DFT results

CaBi2O4 in C2/c / hybrid DFT (HSE06) / theoretical VBM–CBM gap: 3.67 eV
pyrochlore In₂Ge₂O₇ / hybrid DFT (HSE06) / theoretical VBM–CBM gap: 3.09 eV; vs lab value: In2Ge2O7 (C2/m): band gap = 4.43 eV
GaLuCs₂O₄ in P1, #1 / r²SCANh / theoretical VBM–CBM gap: 3.95 eV
SnBi₂Te₄ in R3̄m, #166 / HSE06+D3 / theoretical VBM–CBM gap: 0.61 eV
NbWONI4 in P1 / G0W0 with spin-orbit coupling / theoretical VBM–CBM gap: 2.27 eV
Ga₂CoMg in I4/mmm, #139 / r²SCAN+rVV10 / theoretical VBM–CBM gap: 0.00 eV
Mn₃Cu₁₀S₈ in Cc, #9 / hybrid DFT (HSE06) / theoretical VBM–CBM gap: 1.93 eV
AuAgSiSe₃ in Cc, #9 / hybrid DFT (HSE06) / theoretical VBM–CBM gap: 1.87 eV